Calculated properties

When C13H13ClN2O3 (space group P21) is calculated with r²SCAN+rVV10, the minimum H–O interatomic distance is 1.01 Å, the minimum H–N interatomic distance is 1.02 Å, the minimum C–H interatomic distance is 1.08 Å, the minimum C–O interatomic distance is 1.25 Å, the minimum C–N interatomic distance is 1.33 Å and the shortest C–C distance is 1.37 Å. When Ni5Pt2Cu2 (space group C2/m) is calculated with DFT (r2SCAN), the minimum Ni–Cu interatomic distance is 2.48 Å, the shortest Ni–Ni distance is 2.50 Å and the minimum Ni–Pt interatomic distance is 2.54 Å. We ran DFT (r2SCAN) on TaNbGe (space group Pnma, #62) and found that its minimum Ta–Ge interatomic distance is 2.59 Å and its minimum Nb–Ge interatomic distance is 2.68 Å. When LaTiO3 (space group R-3c, #167) is calculated with r²SCAN+U, the minimum Ti–O interatomic distance is 2.04 Å and the minimum La–O interatomic distance is 2.41 Å. When Ag4Au5 (space group I4/mmm, #139) is calculated with DFT (r2SCAN), the shortest Ag–Ag distance is 2.82 Å and the shortest Au–Au distance is 2.82 Å. When AcPdSi3 (space group I4mm, #107) is calculated with DFT (r2SCAN), the minimum Pd–Si interatomic distance is 2.47 Å and the minimum Ac–Si interatomic distance is 3.26 Å. When SrIrIn6 (space group Pmma) is calculated with DFT (r2SCAN), the minimum Ir–In interatomic distance is 2.62 Å, the shortest In–In distance is 3.02 Å and the minimum Sr–In interatomic distance is 3.27 Å. We ran r²SCAN+rVV10 on RaHoAgS3 (space group C2/m, #12) and found that its minimum Ag–S interatomic distance is 2.60 Å, its minimum Ho–S interatomic distance is 2.73 Å and its minimum Ra–S interatomic distance is 3.11 Å. When SiSe2 (space group I4/mcm, #140) is calculated with r²SCAN+rVV10, the minimum Si–Se interatomic distance is 2.28 Å. We ran DFT (r2SCAN) on Sr5Ga2Ge (space group I4/mcm, #140) and found that its shortest Ga–Ga distance is 2.45 Å, its minimum Sr–Ga interatomic distance is 3.36 Å and its minimum Sr–Ge interatomic distance is 3.47 Å. We ran DFT (r2SCAN) on AgBSe2 (space group Pna21, #33) and found that its minimum B–Se interatomic distance is 2.07 Å and its minimum Ag–Se interatomic distance is 2.60 Å. When Nb2Cr3Si (space group R-3m, #166) is calculated with DFT (r2SCAN), the shortest Cr–Cr distance is 2.41 Å, the minimum Cr–Si interatomic distance is 2.47 Å and the minimum Nb–Si interatomic distance is 2.83 Å. When Cu5GaAl2 (space group I4/mmm, #139) is calculated with DFT (r2SCAN), the minimum Cu–Al interatomic distance is 2.51 Å, the shortest Cu–Cu distance is 2.53 Å and the minimum Cu–Ga interatomic distance is 2.53 Å. We ran DFT (r2SCAN) on MgPd2Cu (space group I4/mmm) and found that its minimum Mg–Pd interatomic distance is 2.62 Å and its minimum Pd–Cu interatomic distance is 2.63 Å. We ran r²SCAN+rVV10 on C8H20Br2CoN4O4 (space group P21/c, #14) and found that its minimum H–O interatomic distance is 0.98 Å, its minimum H–C interatomic distance is 1.08 Å, its minimum N–C interatomic distance is 1.28 Å, its minimum N–Co interatomic distance is 2.12 Å and its minimum H–Br interatomic distance is 2.18 Å. When CsK2Au3As2 (space group R-3m, #166) is calculated with r²SCAN+rVV10, the minimum Au–As interatomic distance is 2.51 Å, the minimum K–As interatomic distance is 3.35 Å and the minimum Cs–Au interatomic distance is 3.86 Å.